DFT results

Q: What does MACE-MPA-0 (machine-learned potential) give for AlPtRu in Cmcm?
A: The ΔEf is -0.5 eV atom⁻¹.

Task: estimate the GGA-PBEsol result for BiLi3O4 in I-42m.
Answer: mass per unit volume 5.109 g/cm3, avg. NN distance rNN 1.972 Å, length of lattice vector a 4.577 Å, c-axis length 9.118 Å and mean bond length between the Bi site and its 4 nearest neighbours 2.016 Å